First-principles data

double perovskite Ba2BiO6Y; DFT-r2SCAN; V_zz(Ba): 0.00 ×10²¹ V/m²; V_zz(Y): 0.00 ×10²¹ V/m²; V_zz(Bi): 0.00 ×10²¹ V/m²; V_zz(O): 7.43 ×10²¹ V/m²; asymmetry parameter of the electric field gradient at O: 0.00; modulus of the oxygen nuclear quadrupole coupling e²Qq/h: 4.60 MHz
VAlGe in P4/nmm; DFT-r2SCAN; V_zz(V): 2.18 ×10²¹ V/m²; asymmetry parameter of the electric field gradient at V: 0.00; modulus of the vanadium nuclear quadrupole coupling e²Qq/h: 2.74 MHz; highest-frequency V NQR line: 0.588 MHz; V_zz(Al): -2.52 ×10²¹ V/m²; asymmetry parameter of the electric field gradient at Al: 0.00